Task: estimate the a mean-field microkinetic model on r2SCAN+rVV10//rev-vdW-DF2 (worse than guessing on published processes) result for thermal ALD of molybdenum on Mo(110) with MoCl4 as the precursor, followed by O2 and then H2 (doses: 10 Pa for 2 s then 100 Pa for 10 s then 100 Pa for 10 s, with 5 s purges) (remark: this model missed its lab check; saturation is unsure, as dense layers rebuild the surface; no growth of Mo, with solid MoO2 favoured; that may be false, as this functional puts deposition too far uphill).
Answer: net number of Mo atoms deposited per unit area per cycle at 100 °C 0.00 atoms/nm², net number of Mo atoms deposited per unit area per cycle at 200 °C 0.00 atoms/nm², net number of Mo atoms deposited per unit area per cycle at 300 °C 0.00 atoms/nm² and net number of Mo atoms deposited per unit area per cycle at 400 °C 0.00 atoms/nm²